First-principles data

Formula	Space group	Functional	Result
SrTe2	C2/c	r2SCAN+rVV10	mean Bader basin volume V_Bader of Sr 20.7 Å3; mean Bader basin volume V_Bader of Te 43.8 Å3
KZn2Cl5	P21/m	r2SCAN+rVV10	density of states effective mass for electrons 0.46 m_e; N_c at 300 K 7.7e+18 cm⁻³; energy of the next conduction band above the lowest one 1.23 eV; hole mass 6.2 m_e; hole density-of-states effective mass 9.2 m_e; effective density of states for holes at T = 300 K 7e+20 cm⁻³
Sr2Pd4Zn3Sn	P-4m2	DFT-r2SCAN	ε″ (interband, 3 eV) 6.9; ε″ (interband, 5 eV) 4.7
Zr2ZnC	R-3m	DFT-r2SCAN	magnitude of C_Q(Zn) 22.4 MHz; position of the highest-frequency peak in the zinc NQR spectrum 6.73 MHz; V_zz at the C nucleus 0.15 ×10²¹ V/m²; (V_xx − V_yy)/V_zz at the C site 0.00
Ag2CdSnS4	I-42m	r2SCAN+rVV10	silver 4d occupation number per atom 9.8; band center ε_4d − E_VBM of occupied Ag states -3.08 eV; cadmium 4d occupation number per atom 10; band center ε_4d − E_VBM of occupied Cd states -8.38 eV; tin 5s occupation number per atom 1.2; band center ε_5s − E_VBM of occupied Sn states -8.92 eV
monoclinic Ca₃YMn₃O₃(BO₃)₄	No. 6	r2SCAN+U	hole effective mass along b 2.0 m_e; m_h at 4° to [100] 12 m_e; hole mass 4° off the ab-plane normal 46 m_e
tetragonal Na₂MnGaS₄	No. 82	DFT-HSE06	calculated smallest direct band-gap energy E_g,dir 1.86 eV
LaMg3Bi3	R-3	DFT-HSE06	calculated smallest direct band-gap energy E_g,dir 1.39 eV; calculated band gap with SOC 0.48 eV; calculated SOC-corrected minimum direct gap 0.84 eV
orthorhombic CsBiMnSe₃	No. 63	DFT-HSE06	calculated smallest direct band-gap energy E_g,dir 1.54 eV; calculated band gap with SOC 1.07 eV
MgMnFeO4	P4122	r2SCAN+U	mean Bader basin volume V_Bader of Mg 4.5 Å3; mean Bader basin volume V_Bader of Mn 7.6 Å3; mean Bader basin volume V_Bader of Fe 9.6 Å3; mean Bader basin volume V_Bader of O 13.0 Å3
monoclinic Y₆As₂P₃Te	No. 12	DFT-r2SCAN	mean Bader basin volume V_Bader of Y 15.5 Å3; mean Bader basin volume V_Bader of As 34.0 Å3; mean Bader basin volume V_Bader of P 31.8 Å3; mean Bader basin volume V_Bader of Te 37.4 Å3
monoclinic GaBrCl	No. 12	r2SCAN+rVV10	stiffness coefficient c46 -1.1 GPa
tetragonal Nb₁₄MoGa	No. 123	DFT-r2SCAN	volume per atom 18 A^3/atom
C19H15NO4	P-1	r2SCAN+rVV10	density of states effective mass for electrons 4.2 m_e; N_c at 300 K 2.2e+20 cm⁻³; energy of the next conduction band above the lowest one 0.30 eV; hole mass 10 m_e; hole density-of-states effective mass 6.5 m_e; effective density of states for holes at T = 300 K 4.1e+20 cm⁻³
tetragonal NiRu₂B₂	No. 127	DFT-r2SCAN	Re(ε) at 633 nm -9.7; imaginary part of the dielectric function at 633 nm 35
orthorhombic ordered In₀.₆₂₅Ga₀.₃₇₅	No. 65	DFT-r2SCAN	formation energy 0.1 eV atom⁻¹